DFT results

Compound; Space group; Theory; Result
cubic Ag₂CaNa; #225; r2SCAN; "theoretical density 4.91 g/cc; cohesive energy (E_coh) 2.34 eV/atom; density of states at the Fermi energy 0.328 per eV per atom"
monoclinic W₂TeS₃; #6; r²SCAN+rVV10; "theoretical density 8.14 g/cc; decomposition energy (negative if stable) 37 meV atom⁻¹; cohesive energy (E_coh) 5.43 eV/atom"